Calculated properties

Compound & Space group & Case & Functional & Remark & Energy of formation [eV] \\
\hline
CoNi₃Cu₄ & P4̄m2 & neutral Co-on-Ni antisite defect (next to 8 Cu and 4 Ni), relative to the pure elements, supercell of 32 atoms & SevenNet-0 (machine-learned potential) & - & 0.32 \\
Ta₄C₂SiGe & P6̄m2 & neutral C vacancy, relative to the pure elements, supercell of 32 atoms & GGA-PBEsol & - & 2.15 \\
SrY₂Sn₉ & P4/mmm & neutral Sn vacancy (site 4 of 4), relative to the pure elements, supercell of 24 atoms & BEEF-vdW & doubtful: it includes the strain energy of another functional's geometry & 0.69 \\
Ag₆InGa₈ & R3̄ & neutral Ag-on-Ga antisite defect (9-fold site), relative to the pure elements, supercell of 30 atoms & GGA-PBEsol & - & 0.08 \\
Pb₆STe₅ & P1̄ & neutral S-on-Te antisite defect (site 3 of 3), relative to the pure elements, supercell of 24 atoms & DFT-LDA & doubtful: it includes the strain energy of another functional's geometry & -0.23 \\
Hf₃Zr₂N₅ & Cm & neutral Hf-on-Zr antisite defect (site 1 of 2), relative to the pure elements, supercell of 30 atoms & GGA-PBEsol & - & -0.05 \\
AuCuSi & F4̄3m & neutral O at an interstitial site, relative to the pure elements, supercell of 24 atoms & BEEF-vdW & doubtful: it includes the strain energy of another functional's geometry & -0.63 \\
InBiSe₂ & R3m & neutral Se vacancy (site 1 of 2), relative to the pure elements, supercell of 28 atoms & WC & doubtful: it includes the strain energy of another functional's geometry & 2.02 \\
Mo₂Ru₃Co₃ & Amm2 & neutral Mo-on-Co antisite defect (site 2 of 2), relative to the pure elements, supercell of 32 atoms & r²SCAN & - & 0.61 \\
LaCoN₃ & C2/m & neutral N vacancy (site 1 of 3), relative to the pure elements, supercell of 30 atoms & r²SCAN & - & 1.84 \\
Ta₄AlSi & P4/mcc & neutral Si vacancy, relative to the pure elements, supercell of 24 atoms & r²SCAN & - & 3.53 \\
LaTi₂Rh₂ & I4/mmm & neutral Ti-on-La antisite defect, relative to the pure elements, supercell of 25 atoms & PET-OMat-S (machine-learned potential) & - & 1.98 \\